First-principles data

Calculations on ordered ZnGeAs0.5P1.5 in C2 with SevenNet-l3i5 (machine-learned potential) yield a speed of sound (shear waves, polycrystal) of 2.553 km/s and a θD^el of 307.4 K.
With DFT-PBE, we obtain for ordered K0.5Na1.5Te in P-4m2 a speed of sound (shear waves, polycrystal) of 1.679 km/s and a θD^el of 168.8 K.
Calculations on ordered InAl0.5Ga0.5S3 in R3 with MACE-MPA-0 (machine-learned potential) yield a speed of sound (shear waves, polycrystal) of 1.998 km/s and a θD^el of 246.4 K.
With DFT-PBE, we obtain for ordered Al0.75Ga0.25Sb in P-43m a speed of sound (shear waves, polycrystal) of 2.576 km/s and a θD^el of 274.0 K.
Calculations on Mo3SiC4 in P-43m with PET-OMat-S (machine-learned potential) yield a speed of sound (shear waves, polycrystal) of 2.686 km/s and a θD^el of 392.1 K.
With EAM (force field), we obtain for Co4NiPt2Cu5 in Pmm2 a speed of sound (shear waves, polycrystal) of 2.162 km/s and a θD^el of 318.9 K.
With PET-OMat-S (machine-learned potential), we obtain for Cr4MnVO8 (chromium manganese vanadium oxide) in F-43m (remark: not the ground state) a speed of sound (shear waves, polycrystal) of 3.683 km/s and a θD^el of 546.7 K.
With MACE-MPA-0 (machine-learned potential), we obtain for Y4Hf2TiSnO14 in C2/m a speed of sound (shear waves, polycrystal) of 3.910 km/s and a θD^el of 552.7 K.